Computed values

Crystal & Symmetry & Theory & Splitting between the lowest singlet and the lowest bright exciton [meV] \\
\hline
AsOI & P21 & the Bethe-Salpeter equation (on r2SCAN's bands) & 0.000 \\